## HfP3Y2 [P-3m1, #164]
DFT-r2SCAN results
density of states within about 0.4 eV of the Fermi level: 0.239 states/eV per atom

## Heusler AlNbRu2, lithium at the niobium position, doped with 25% lithium
TASK results
density of states within about 0.4 eV of the Fermi level: 0.551 states/eV per atom